BiCuO<sub>4</sub> (space group Cmmm) was studied in HSE06 hybrid DFT, where its density of states within about 0.2 eV of the Fermi energy equals 0.215 states/eV per atom.

Within r2SCAN meta-GGA, Ti6N (space group P-31m) (+0.5% biaxial strain in the (0001) plane) is found to have a density of states within about 0.2 eV of the Fermi energy of 0.734 states/eV per atom, a total energy per atom referenced to zero strain of 0.736 meV/atom and a mean in-plane normal stress in the tension-positive convention of 1.453 GPa.

Within SOGGA, MoRuRhPt (space group Pmmm) is found to have a density of states within about 0.2 eV of the Fermi energy of 0.927 states/eV per atom and a mean Fermi velocity ⟨v<sub>F</sub>⟩ of 4.034 10⁵ m/s.

Within DFT (PBEsol), AlB2-type zirconium diboride ([0001], [1-100] shear strain component = +4.5%) is found to have a density of states within about 0.2 eV of the Fermi energy of 0.107 states/eV per atom, a direction-averaged Drude plasma frequency of 4.445 eV, a direction-averaged ρλ of 22.78 10⁻¹⁶ Ω m², a total energy per atom referenced to zero strain of 16.85 meV/atom and a σ<sub>shear</sub> of 11.95 GPa.

Within DFT (PBEsol), ordered TiSiTe<sub>0.5</sub>Se<sub>0.5</sub> (space group P4mm) (constrained to the Zr<sub>2</sub>Si<sub>2</sub>TeSe lattice) (remark: doubtful: a control may not isolate what it is meant to, or may not be quite as described) is found to have a density of states within about 0.2 eV of the Fermi energy of 0.247 states/eV per atom, a direction-averaged Drude plasma frequency of 2.411 eV, an intraband plasma frequency ω<sub>p</sub> (E ∥ ab) of 2.924 eV, a Drude plasma frequency for light polarized along c of 0.586 eV, a direction-averaged ρλ of 41.80 10⁻¹⁶ Ω m² and a basal-plane ρλ of 28.51 10⁻¹⁶ Ω m².

Within r2SCAN meta-GGA, LaCr<sub>2</sub>Si<sub>2</sub>C (space group P4/mmm) (uniaxial strain ∥ [001]: +0.5%) is found to have a density of states within about 0.2 eV of the Fermi energy of 0.569 states/eV per atom, a total energy per atom referenced to zero strain of 0.295 meV/atom and a uniaxial stress (tension positive) of 1.239 GPa.

Within HISS, V4AuGa (space group Cmmm) is found to have a density of states within about 0.2 eV of the Fermi energy of 0.625 states/eV per atom.

Ni<sub>3</sub>Sn (space group I4/mmm) (-3% equibiaxial strain in (110)) was studied in DFT (PBEsol), where its density of states within about 0.2 eV of the Fermi energy equals 0.648 states/eV per atom, its mean Fermi velocity ⟨v<sub>F</sub>⟩ equals 4.090 10⁵ m/s, its total energy per atom referenced to zero strain equals 19.25 meV/atom and its mean in-plane normal stress in the tension-positive convention equals -7.747 GPa.

ScPd<sub>5</sub>Sb (space group P4/mmm) (constrained to the ScPd<sub>5</sub>As lattice) was studied in r2SCAN+D3(BJ), where its density of states within about 0.2 eV of the Fermi energy equals 0.163 states/eV per atom.

Within DFT (PBEsol), Sc<sub>2</sub>ZrAuCu<sub>2</sub>Al<sub>3</sub> (space group Amm2) is found to have a density of states within about 0.2 eV of the Fermi energy of 0.674 states/eV per atom, a VRH shear modulus G of 48.87 GPa, a Young's modulus E in the Hill approximation of 128.6 GPa, a ν<sub>VRH</sub> of 0.315, a polycrystalline longitudinal sound velocity of 5.333 km s⁻¹ and a speed of sound (shear waves, polycrystal) of 2.769 km s⁻¹.

Ga<sub>3</sub>AlN<sub>3</sub>As (space group P3m1) ([1-100], [11-20] shear strain component = +2.4%) was studied in r2SCAN+SOC, where its density of states within about 0.2 eV of the Fermi energy equals 0.101 states/eV per atom, its total energy per atom referenced to zero strain equals 1.493 meV/atom and its σ<sub>shear</sub> equals 1.679 GPa.

Sr<sub>2</sub>PdCu (space group R3m) (-3% biaxial strain parallel to (11-20), zero out-of-plane strain) was studied in mBEEF, where its density of states within about 0.2 eV of the Fermi energy equals 0.645 states/eV per atom and its mean Fermi velocity ⟨v<sub>F</sub>⟩ equals 4.791 10⁵ m/s.

Within r2SCAN meta-GGA, OsPdP (space group F-43m) (on the lattice of OsPdAs) is found to have a density of states within about 0.2 eV of the Fermi energy of 0.433 states/eV per atom and a mean Fermi velocity ⟨v<sub>F</sub>⟩ of 7.283 10⁵ m/s.

Within DFT (PBEsol), ZrTiZn (space group P4/nmm) is found to have a density of states within about 0.2 eV of the Fermi energy of 1.033 states/eV per atom, a VRH shear modulus G of 39.61 GPa, a Young's modulus E in the Hill approximation of 106.3 GPa, an elastic constant C<sub>11</sub> of 144.7 GPa, an elastic constant C<sub>12</sub> of 81.55 GPa and an elastic constant C<sub>13</sub> of 105.0 GPa.

Within HSE06 hybrid DFT, Hg<sub>2</sub>Ag<sub>3</sub> (space group C2/m) (constrained to the Au<sub>2</sub>Ag<sub>3</sub> lattice) is found to have a density of states within about 0.2 eV of the Fermi energy of 0.225 states/eV per atom.

CaRhP (space group P-6m2) was studied in HSE12s (remark: doubtful), where its density of states within about 0.2 eV of the Fermi energy equals 0.658 states/eV per atom.

Sr2Zn3Ge (space group R-3m) was studied in DFT (PBEsol), where its density of states within about 0.2 eV of the Fermi energy equals 0.524 states/eV per atom, its direction-averaged Drude plasma frequency equals 5.317 eV, its intraband plasma frequency ω<sub>p</sub> (E ∥ ab) equals 4.718 eV, its Drude plasma frequency for light polarized along c equals 6.347 eV, its direction-averaged ρλ equals 12.08 10⁻¹⁶ Ω m² and its basal-plane ρλ equals 14.07 10⁻¹⁶ Ω m².

Within N12, Ba<sub>2</sub>MgIn<sub>3</sub> (space group Cm) (under 2 GPa pressure) is found to have a density of states within about 0.2 eV of the Fermi energy of 0.560 states/eV per atom.

Within HSE06 hybrid DFT, rock-salt ZnTe (space group Fm-3m) is found to have a density of states within about 0.2 eV of the Fermi energy of 0.374 states/eV per atom and a mean Fermi velocity ⟨v<sub>F</sub>⟩ of 6.540 10⁵ m/s.

NbTe (space group P63/mmc) was studied in DFT-LDA, where its density of states within about 0.2 eV of the Fermi energy equals 0.739 states/eV per atom and its mean Fermi velocity ⟨v<sub>F</sub>⟩ equals 4.578 10⁵ m/s.

Cu<sub>2</sub>NiO<sub>2</sub> (space group P-3m1) was studied in r2SCAN meta-GGA, where its density of states within about 0.2 eV of the Fermi energy equals 0.441 states/eV per atom, its spin polarisation in the vicinity of the Fermi level equals 66.04 % and its maximum atom-resolved spin moment equals 1.395 Bohr magnetons.

Within DFT (PBEsol), Nb<sub>5</sub>Zn (space group Cmmm) is found to have a density of states within about 0.2 eV of the Fermi energy of 0.988 states/eV per atom, a VRH shear modulus G of 54.21 GPa, a Young's modulus E in the Hill approximation of 147.3 GPa, a ν<sub>VRH</sub> of 0.359, a polycrystalline longitudinal sound velocity of 5.330 km s⁻¹ and a speed of sound (shear waves, polycrystal) of 2.500 km s⁻¹.

AgPdCuSn (space group I-4m2) was studied in HSE06 hybrid DFT, where its density of states within about 0.2 eV of the Fermi energy equals 0.296 states/eV per atom and its mean Fermi velocity ⟨v<sub>F</sub>⟩ equals 11.28 10⁵ m/s.

Within r2SCAN meta-GGA, ScRhGe (space group P-62m) is found to have a density of states within about 0.2 eV of the Fermi energy of 0.359 states/eV per atom.

HfZrSnSe<sub>6</sub> (space group R3) was studied in optB86b-vdW, where its density of states within about 0.2 eV of the Fermi energy equals 0.138 states/eV per atom.

Within DFT-LDA, Ag<sub>3</sub>Ga (space group Pm-3m) (+1.6% biaxial strain parallel to (111), zero out-of-plane strain) is found to have a density of states within about 0.2 eV of the Fermi energy of 0.309 states/eV per atom, a mean Fermi velocity ⟨v<sub>F</sub>⟩ of 11.39 10⁵ m/s, a total energy per atom referenced to zero strain of 6.697 meV/atom and a mean in-plane normal stress in the tension-positive convention of 4.069 GPa.

Within r2SCAN+D3(BJ), GeP (germanium phosphide) (space group R3m) is found to have a density of states within about 0.2 eV of the Fermi energy of 0.023 states/eV per atom.

NiAs-type PtSn (space group P63/mmc) was studied in rVV10, where its density of states within about 0.2 eV of the Fermi energy equals 0.415 states/eV per atom and its mean Fermi velocity ⟨v<sub>F</sub>⟩ equals 9.293 10⁵ m/s.

Within DFT-LDA, Zn<sub>3</sub>Al (space group R-3m) (remark: doubtful) is found to have a density of states within about 0.2 eV of the Fermi energy of 0.263 states/eV per atom and a mean Fermi velocity ⟨v<sub>F</sub>⟩ of 11.85 10⁵ m/s.

HfWZn<sub>4</sub> (space group F-43m) was studied in DFT (PBEsol), where its density of states within about 0.2 eV of the Fermi energy equals 0.447 states/eV per atom.

CdMoN<sub>2</sub> (space group P6<sub>3</sub>mc) (constrained to the ZnMoN<sub>2</sub> lattice) was studied in AM05, where its density of states within about 0.2 eV of the Fermi energy equals 0.066 states/eV per atom.

ordered Hf<sub>0.5</sub>Zr<sub>0.5</sub>RuP (space group P-4m2) was studied in r2SCAN meta-GGA, where its density of states within about 0.2 eV of the Fermi energy equals 1.091 states/eV per atom.